Simulation summary

Within r2SCAN+rVV10, the band of the symmetric Ge-H stretch of GeH3 bonded to Si (one mode per cell) at the reacting site after the step GeH4(g) → GeH3* + H* (at the two atoms of one dimer (bare Si and bare Si)) on clean Si(001)-(2×1) surface (2.4 nm² cell) (remark: the product may have lower forms) is found to have an average length of the bonds undergoing the stretching vibration of 1.530 Å and a Cartesian spring constant between the bonded atoms along the internuclear axis of 15.7 eV/Å².
The band of the Si-O stretch of O bonded to Hf and Si (mixed with the Hf-O stretch of O bonded to Hf and Si; one mode per cell) at the reacting site after the step O-H* + HfBr4 → O-HfBr3* + HBr on α-cristobalite SiO2(101) with 4.9 single silanols per nm² (1.6 nm² cell) was studied in r2SCAN+rVV10 (remark: the product may have lower forms), where its average length of the bonds undergoing the stretching vibration equals 1.621 Å, its Cartesian spring constant between the bonded atoms along the internuclear axis equals 22.9 eV/Å² and its weight of the assigned motion in the band equals 52 %.